Calculated properties

r²SCAN predicts that the SiO2/Si(001) interface with a Si dangling bond backed by two Si and one O (model 3) (0.7 Å into the Si from interface 2, total charge 0, reaction: Si-H + HF → Si-F + H2) (remark: one path at one site in one model; an end point may not be fully relaxed; the path dips below its end; the products have a lower arrangement; not checked against measurements) has a reverse barrier of 1.47 eV and a reaction energy, ΔE of -0.24 eV. rev-vdW-DF2//r2SCAN+rVV10 gives the etch step (*O)SiF3 + HF(g) + NH3(g) → *OH + NH3(g) + SiF4(g) (HF breaking the last Si-O back bond, with NH3 as the proton's relay; once the site has reacted with 2 HF) on a-SiO2 with a free-OH surface coverage of 1.4 groups/nm² (reacting Si initially has nearest neighbors F at 1.56, 1.57 and 1.58 Å and O at 1.59 Å and loses its bond to the one at 1.59 Å, 1.45 nm² cell) (remark: r2SCAN+rVV10 missed its lab check on barriers; a barrierless path may exist; a higher saddle may lie on the way; one patch of a glass that a learned potential made; one site of one small amorphous model; the saddle covers only a later part of the step; the saddle covers only part of the step; the surface is metastable, as it has a lower form) a backward barrier from the surface-bound products of 0.06 eV. HSE06-D3(BJ)//r2SCAN+rVV10 gives the etch step F(g) → F (on its neighbour Si), with none of the surface's bonds parted (the first reaction of F• near the Si-Si dimer bond of (*Si)2(*SiI)SiI) on Si(100)-(2×1), with one I on each dimer atom (1.18 nm² cell) (remark: this method missed its lab check on barriers; a barrierless path may exist; a higher saddle may lie on the way; another bond may react more easily; includes the strain of a crowded layer; its electronic state is in doubt; semilocal DFT tends to lower or remove radicals' barriers; the etchant has already bound at the start; the path was followed in a higher electronic state; the saddle covers only part of the step; the saddle may be that of another motion) a reverse barrier of 0.47 eV. RPBE//r2SCAN+rVV10 gives the etch step (*Ge)SiI3 + I(g) → *Ge• + SiI4(g) (I• breaking the last Si-Ge back bond, from the Si side) on Ge(111) capped by a monolayer of H, one on each topmost Ge (1.25 nm^2 surface supercell) (remark: r2SCAN+rVV10 missed its lab check on barriers; a barrierless path may exist; its electronic state is in doubt; semilocal DFT tends to lower or remove radicals' barriers) a backward barrier from the adsorbed product state of 1.57 eV. RPBE predicts that a Ge3≡Ge• dangling bond near the GeO2/Ge(001) interface (1.5 Å into the Ge from interface 2, total charge 0, reaction: Ge-H + HF → Ge-F + H2) (remark: one path at one site in one model; not checked against measurements) has a reverse barrier of 1.52 eV. rev-vdW-DF2//r2SCAN+rVV10 gives the etch step CF3I(g) → CF3 (on 1 Ga) + I (on 1 Ga), where the CF3 is held only through its F, with no bond from its C to the surface (CF3I breaking its C-I bond) on bare (10-10) surface of GaN (supercell cross-section 0.99 nm²) (remark: not checked against measurements; a far lower form of the product probably exists) a reverse barrier of -0.05 eV. rev-vdW-DF2//r2SCAN+rVV10 predicts that the reaction O-Ti(OiPr)3* + H2O → O-Ti(OH)(OiPr)2* + iPrOH (co-reactant's ligand exchange; following O-H* + Ti(OiPr)4 → O-Ti(OiPr)3* + iPrOH; the grafted Ti is bonded to one O and one OH of the surface) on hydroxylated anatase TiO2(001), with 4.7 terminal OH per nm² (1.28 nm² cell) (remark: r2SCAN+rVV10 missed its lab check on barriers; a higher saddle may lie on the way; a lower path may exist; other bonds change too; the saddle covers only a later part of the step; the saddle covers only part of the step) has a backward barrier from the adsorbed products of 0.03 eV. RPBE gives a C dangling bond (three Si back bonds) near the interface of SiO2 with the polar faces of 4H-SiC (0.8 Å into the 4H-SiC from interface 2, the C face, (000-1), of 4H-SiC against SiO2, total charge 0, reaction: C-F → bare C + F in a nearby bond) (remark: one path at one site in one model; the products have a lower arrangement; not checked against measurements) a reverse barrier of 0.03 eV and a reaction energy, ΔE of 4.34 eV. HSE06-D3(BJ)//r2SCAN+rVV10 with a ωB97M-V cluster correction gives the etch step (*Ge)GeCl3 → *GeCl + GeCl2(g) (GeCl2 leaving; once the site has reacted with 2 HCl) on Si0.5Ge0.5(100)-2×1 with one Cl saturating the dangling bond of each dimer atom (Ge centre, initial d(Ge–Cl) = 2.15, 2.15, 2.16 Å, d(Ge–Ge) = 2.49 Å, breaking the bonds initially 2.15 and 2.49 Å long, 1.22 nm² cell) (remark: r2SCAN+rVV10 missed its lab check on barriers; includes the strain of a crowded layer; may include the relief of strain in an etched pit; one random arrangement of the alloy) a backward barrier from the surface-bound products of 1.08 eV. r2SCAN+rVV10 gives the reaction O-H* + SiH2(NEt2)2 → O-SiH2(NEt2)* + HNEt2 (first ligand exchange) on hydroxylated monoclinic HfO2(-111), with 2.3 terminal OH, 2.3 bridging OH and 2.3 H2O per nm² (1.31 nm² cell) (remark: this method missed its lab check on barriers; a lower path may exist; other bonds change too) a barrier for the back reaction out of an intermediate of 1.48 eV.